Computed values

compound, symmetry, system, theory, remark, result
MgZn5Se2Te4, No. 156, "+2.25% uniaxial strain along [1-100], other dimensions held", DFT-PBEsol, -, strain energy per atom 3.057 meV atom⁻¹; applied uniaxial stress (σ > 0 for tension) 1.729 GPa
TiCo5, Cm, +0.75% biaxial strain in the (010) plane, EAM (force field), -, strain energy per atom 0.647 meV atom⁻¹; mean in-plane stress σ∥ (positive = tensile) 1.203 GPa
La4Pt2Pd2As3P, No. 5, +2% biaxial strain in the (001) plane, DFT-r2SCAN, doubtful, strain energy per atom 12.86 meV atom⁻¹
Ta2MoPd9, P4/mmm, +3.6% biaxial strain in the (001) plane, EAM (force field), -, strain energy per atom -5.115 meV atom⁻¹; mean in-plane stress σ∥ (positive = tensile) -1.495 GPa